Simulation summary

Compound & Case & Method & Remark & Intrinsic-atomic-orbital (IAO) charge of Ga (ground state) [e] \\
\hline
Al2O3 on cation-terminated In0.5Ga0.5As(001) & Ga atom (bonded to 3 As at 2.37 to 2.42 Å; 3.3 Å from the defect's centre; 3.9 Å into the In0.5Ga0.5As from the interface) at an As vacancy (charge +3; 1.9 Å into the In0.5Ga0.5As from the interface) in a stack & HSE06 & one small model of the interface; the alloy is an ordered stand-in; includes a wider rearrangement of the stack; a bond of the stack has broken & 0.24 \\
epitaxial Al0.25Ga0.75N constrained to the in-plane lattice of its GaN(0001) substrate & Ga atom (bonded to 4 N at 1.95 to 1.97 Å; 3.4 Å from the defect's centre; 6.1 Å into the Al0.25Ga0.75N from the interface at the N face (000-1) of GaN) at interstitial H (charge +1; 4.9 Å into the Al0.25Ga0.75N from the interface at the N face (000-1) of GaN) in a stack & HSE06 & one small model of the interface; the alloy is an ordered stand-in & 0.86 \\
GaN with SiO2 films on its polar faces & Ga atom (bonded to 3 N at 1.93 to 1.95 Å; 1.9 Å from the defect's centre; 5.9 Å into the GaN from the interface at the Ga face (0001) of GaN) at an N vacancy (charge +1; 5.9 Å into the GaN from the interface at the N face (000-1) of GaN) in a stack & HSE06 & one small model of the interface & 0.68 \\
SiO2 (amorphous) on Ga2O3(001) (β phase) & Ga atom (bonded to 6 O at 1.91 to 2.23 Å; 3.9 Å into the β-Ga2O3 from the interface) in a stack & HSE06 & one small model of the interface & 1.12 \\